Compound  Space group  System  Method  Electron affinity [eV]
monoclinic Si3Ge2Sn  Cm  (010) face, hydrogen-terminated film, 6.0 Å thick  PBEsol  3.39